Calculated properties

When the Σ3 (111)[1-10] symmetric tilt grain boundary in fcc Rh (tension normal to the boundary at 0 K, lateral lattice fixed, 12-site bicrystal, minimum width 2.7 Å, boundary spacing 13 Å, 450 eV cutoff) is calculated with r2SCAN, the mean lateral stress (at the highest normal stress, tension positive) is 13.0 GPa and the shear stress on the boundary plane (at the highest normal stress) is 0.0 GPa.